When Na substituting for Hg in CuHg2GaSe4 (space group I-42m) (1 in 8) is calculated with r2SCAN+SOC (remark: doubtful: it includes the strain energy of another functional's geometry), the substitution energy is -1.1 eV.
When a magnesium substitutional on yttrium in B1 yttrium(III) nitride (1 in 16) is calculated with PBEsol, the substitution energy is 3.5 eV.
We ran r2SCAN+rVV10 on Ni substituting for Pt in A15 Nb3Pt (space group Pm-3n) (1 in 8) and found that its substitution energy is 1.5 eV.
When a lead substitutional on magnesium in GaCuLaMg (space group F-43m) (1 in 8) is calculated with r2SCAN+rVV10+SOC, the substitution energy is 0.1 eV.
We ran r2SCAN on a substitutional calcium impurity (site 2 of 2) in 4H hexagonal metallic silver (1 in 36) (remark: doubtful) and found that its substitution energy is -0.6 eV.
When a tin substitutional on silicon (site 2 of 2) in Y2Mg3Si3N8 (space group Pm) (1 in 6) is calculated with vdW-DF2 (remark: doubtful: it includes the strain energy of another functional's geometry), the substitution energy is 3.5 eV.
When an iron substitutional on gallium in Ga2S2Te (space group I4_1md) (1 in 16) is calculated with PBEsol, the substitution energy is 1.7 eV.
We ran MACE-MPA-0 (machine-learned potential) on a chlorine substitutional on oxygen (site 2 of 3) in Li2NaAsO4 (space group Pmn2_1) (1 in 16) and found that its substitution energy is 2.4 eV.
We ran PBEsol on a nickel substitutional on silicon in Sc4SiTe3 (space group I4/mmm) (1 in 4) and found that its substitution energy is 1.5 eV.
When an antimony substitutional on tellurium (site 2 of 3) in Pb2SeTe (space group Pm) (1 in 6) is calculated with PBEsol (remark: doubtful), the substitution energy is 1.1 eV.
When a nitrogen substitutional on oxygen (site 3 of 3) in V2Y2O7 (space group C2/m) (1 in 21) is calculated with r2SCAN+D3(BJ)-ATM (remark: doubtful: the cells may differ in a second way, such as a distortion that only some of them made, so their differences needn't come from the stated change), the substitution energy is 3.2 eV.
We ran r2SCAN on a cadmium substitutional on silver in Zn7Ag2 (space group P-31m) (1 in 6) and found that its substitution energy is 0.4 eV.